Computed values

r2SCAN meta-GGA predicts that BaCu2P4 [I4/mmm, #139] has a phonon-induced electrical resistivity parallel to the basal plane at room temperature of 71.22 micro-ohm cm, a phonon-limited resistivity along the c axis at room temperature of 97.68 micro-ohm cm, an electron-phonon coupling strength λ of 0.596 and an electronic mean free path ℓ at room temperature of 8.610 nm.
DFT (PBEsol) gives discandium trisulfide [Fddd, #70] (remark: without LO-TO splitting) an ω_max(Γ) of 369 cm-1.
DFT-LDA predicts that FeGa [Pm-3m, #221] has a net magnetic moment μ of 0.32 μB/atom.
SCAN gives CaO2 [Immm] (-0.75% biaxial strain in the (100) plane) a V/N of 12.6 Å³ per atom.
r²SCAN+SOC gives Ag8In3Sn [Imm2, #44] (remark: doubtful: it includes the strain energy of another functional's geometry) a formation energy per atom of -0.02 eV atom⁻¹.
r²SCAN+rVV10 predicts that Sr2Au3Ge [R-3m, #166] has a formation energy per atom of -0.58 eV atom⁻¹.
HSE06 hybrid DFT predicts that Ag2In2SeS3 [C2, #5] has a calculated bandgap energy of 1.38 eV.
HSE06 hybrid DFT gives diamond-structure Pb [Fd-3m] a calculated bandgap energy of 0.00 eV. In experiments on Pb (Fm-3m), the band gap is 0 eV (a metal, no gap).